- clean (110) facet of W, tris(cyclopentadienyl)lanthanum adsorbed on a full inhibitor layer of aniline (bound by aniline → C6H6N* + ½ H2; 2.7 per nm²), surface cell area 1.48 nm²: optB88-vdW//r2SCAN+rVV10 (remark: not checked against measurements) energy of molecular adsorption, with negative values meaning bound -1.34 eV
- a-SiO$_2$ (4.1 OH/nm²), reaction O-H* + Ru(EtCp)(NC4H4) → O-Ru(EtCp)* + pyrrole (Ru(EtCp)(NC4H4) = (ethylcyclopentadienyl)(pyrrolyl)ruthenium) at a full inhibitor layer of (dimethylamino)trimethylsilane (bound by SiMe3(NMe2) + H* → SiC3H9* + C2H7N; 2.8 per nm²), less one molecule per cell,, 1.45 nm² surface unit cell, gas-phase pressure of 10 Pa: transition-state theory on r2SCAN+rVV10 (remark: not checked against measurements; from a constrained structure, not a true saddle; one patch of a glass that a learned potential made; the slab has a lower form; the top may be a constrained point on the way into the layer; with estimated vibrations) Arrhenius activation energy of the reaction from the adsorbed state at 250 °C 1.04 eV, log10 of the forward prefactor in s⁻¹ at 250 °C, with the adsorbed state as the initial state 11.8, log10 of the rate constant from the adsorbed state in s⁻¹ at 250 °C 1.8, log10 of the back-reaction rate constant in s⁻¹ at 250 °C 6.9, log10 of the reaction probability at 250 °C -11.0
- a-HfO$_2$ (6.7 OH/nm²), reaction Hf(NMe2)4 → HfC8H24N4(H)* (in which the surface's O-H bond parts, with what it took from the surface in brackets; Hf(NMe2)4 = tetrakis(dimethylamido)hafnium) at a full inhibitor layer of CF3C2H4SH (bound by CF3C2H4SH + OH* → C3H4SF3* + H2O; 3.3 per nm²), 1.19 nm² surface unit cell, gas-phase pressure of 10 Pa: transition-state theory on optB88-vdW//r2SCAN+rVV10 (remark: not checked against measurements; from a constrained structure, not a true saddle; one patch of a glass that a learned potential made; the product can fall back, so it assumes a further step that takes 1 s; with estimated vibrations) log10 of the net turnover frequency in s⁻¹ at 150 °C, neglecting competing reactions -2.6, log10 of the net turnover frequency in s⁻¹ at 250 °C, neglecting competing reactions -6.1, log10 of the net turnover frequency in s⁻¹ at 350 °C, neglecting competing reactions -8.4
- amorphous WO3 with 4.1 OH per nm² (a model of tungsten's native oxide), reaction O-H* + Mo(NMe2)4 → O-Mo(NMe2)3* + HNMe2 (Mo(NMe2)4 = tetrakis(dimethylamido)molybdenum), 1.46 nm² cell, gas at 10 Pa: transition-state theory on rev-vdW-DF2//r2SCAN+rVV10 (remark: not checked against measurements; one patch of a glass that a learned potential made) activation energy from the local Arrhenius slope for gaseous product desorption at 250 °C 0.77 eV, log10 of the desorption rate constant of the gaseous product in s⁻¹ at 250 °C 11.1
- Si$_{0.5}$Ge$_{0.5}$(100) whose mixed Si-Ge dimers bear OH on Si and H on Ge, on alternating sides of the row, tetrakis(dimethylamido)hafnium adsorbed on a full inhibitor layer of (dimethylamino)trimethylsilane (bound by SiMe3(NMe2) + H* → SiC3H9* + C2H7N; 3.3 per nm²), less one molecule per cell,, surface cell area 1.22 nm²: transition-state theory on r2SCAN+rVV10 (remark: not checked against measurements; one random arrangement of the alloy; with estimated vibrations) E$_a$(molecular desorption, 250 °C) in the Arrhenius rate law 0.68 eV, log10 A (s⁻¹), molecular desorption, 250 °C 19.1, log10 of the molecular desorption rate constant in s⁻¹ at 150 °C 11.0, log10 of the molecular desorption rate constant in s⁻¹ at 250 °C 12.6
- bare (001) face of TiSi$_2$ in the C54 structure (Strukturbericht notation), reaction C5H13O2Si* + H2O → C5H14O2Si + OH* at a full inhibitor layer of trimethoxy(propyl)silane (bound by Si(nPr)(OMe)3 → SiC5H13O2* + CH3O*; 1.3 per nm²), surface cell area 1.57 nm²: r2SCAN+rVV10 (remark: this method missed its lab check on layers' densities and losses; the slab has a lower form) reaction barrier from the adsorbed state 0.75 eV, saddle-point energy relative to the isolated reactants -0.17 eV, energy of the adsorbed products relative to the separated reactants -0.92 eV, ΔE$_r$ for non-interacting reactants going to non-interacting products 0.60 eV, desorption energy of the gaseous by-product 1.52 eV
- a-Si$_3$N$_4$ slab terminated by NH$_2$ (4.3 nm⁻²) and NH (4.3 nm⁻²), bis(cyclopentadienyl)nickel adsorbed, surface cell area 1.16 nm²: transition-state theory on optB88-vdW//r2SCAN+rVV10 (remark: not checked against measurements; one patch of a glass that a learned potential made; the slab has a lower form) E$_a$(molecular desorption, 250 °C) in the Arrhenius rate law 0.70 eV, log10 of the molecular desorption rate constant in s⁻¹ at 150 °C 8.0, log10 of the molecular desorption rate constant in s⁻¹ at 250 °C 9.6, log10 of the molecular desorption rate constant in s⁻¹ at 350 °C 10.7, log10 of the molecular desorption rate constant in s⁻¹ at 450 °C 11.4
- clean (100)-oriented TiC surface, reaction MoOCl4 → MoOCl3* + Cl*, surface cell area 1.21 nm²: r2SCAN+rVV10 Bader partial charge on the reacting Mo atom in the transition-state structure 2.07 e, Bader partial charge on the reacting Cl atom in the transition-state structure -0.64 e
- clean (0001) facet of Ru, reaction Ru(acac)3 → Ru(acac)2* + acac* (Ru(acac)3 = tris(acetylacetonato)ruthenium) at a full inhibitor layer of aniline (bound by aniline → C6H6N* + ½ H2; 1.9 per nm²), surface cell area 1.57 nm²: r2SCAN+rVV10 (remark: not checked against measurements; an unconfirmed saddle) saddle-point energy relative to the isolated reactants 0.23 eV, reaction barrier from the adsorbed state 1.29 eV, increase in TS energy caused by the inhibitor, relative to the uninhibited surface, each at its best site 4.23 eV
- bare Rh(111), reaction MoCl5 → MoCl4* + Cl* at a full inhibitor layer of aniline (bound by aniline → C6H6N* + ½ H2; 3.0 per nm²), less one molecule per cell,, 0.99 nm² cell, gas at 10 Pa: transition-state theory on r2SCAN+rVV10 (remark: not checked against measurements; other bonds change too; r2SCAN+rVV10's magnetism here may be an artefact; the inhibitors move aside, over an unknown barrier; with estimated vibrations) log10 of the forward prefactor in s⁻¹ at 400 °C, with the adsorbed state as the initial state 13.2, log10 of the rate constant from the adsorbed state in s⁻¹ at 400 °C 12.8
- a-InGaZnO$_4$ (6.9 OH/nm²), reaction O-H* + MoOCl4 → O-MoOCl3* + HCl, surface cell area 1.16 nm²: r2SCAN+rVV10 (remark: not checked against measurements; one patch of a glass that a learned potential made; other bonds change too; the slab has a lower form) ΔE$_r$ for non-interacting reactants going to non-interacting products -1.57 eV
- clean CoSi$_2$(111) terminated by a Si-Co-Si trilayer, tricarbonyl(trimethylenemethane)ruthenium adsorbed, surface cell area 1.10 nm²: transition-state theory on rev-vdW-DF2//r2SCAN+rVV10 (remark: not checked against measurements; a lower, reacted state exists; includes a rearrangement of the surface; the adsorbed molecule has a nearly broken bond) E$_a$(molecular desorption, 250 °C) in the Arrhenius rate law 2.44 eV, log10 of the molecular desorption rate constant in s⁻¹ at 150 °C -8.8, log10 of the molecular desorption rate constant in s⁻¹ at 250 °C -3.2, log10 of the molecular desorption rate constant in s⁻¹ at 350 °C 0.6, log10 of the molecular desorption rate constant in s⁻¹ at 450 °C 3.3